* KAgAl2Br8 (P-3, #147): r2SCAN+rVV10 occupied Br 4p band centre relative to the VBM -2.07 eV
* Ba2CeHgSe5 (Cmc2_1, #36): r2SCAN+rVV10 occupied Hg 5d band centre relative to the VBM -6.44 eV, Se 4p PDOS per atom integrated over occupied states 4.9, occupied Se 4p band centre relative to the VBM -1.72 eV
* CsCeCl5 (C2/c, #15): r2SCAN+rVV10 occupied Cl 3p band centre relative to the VBM -1.20 eV
* BaLa2S4 (Cmcm, #63): r2SCAN+rVV10 occupied S 3p band centre relative to the VBM -1.22 eV
* RbTlSe2 (I4/mcm): r2SCAN+rVV10 occupied Se 4p band centre relative to the VBM -1.34 eV
* CsRbPuBr6 (Cc): r2SCAN+U occupied Pu 5f band centre relative to the VBM -1.68 eV, Br 4p PDOS per atom integrated over occupied states 5.4, occupied Br 4p band centre relative to the VBM -1.20 eV
* Na2TlSb (Fm-3m, #225): r2SCAN+rVV10 occupied Sb 5p band centre relative to the VBM -1.10 eV
* Ba2AgAlS4 (P21/c): r2SCAN+rVV10 occupied S 3p band centre relative to the VBM -1.92 eV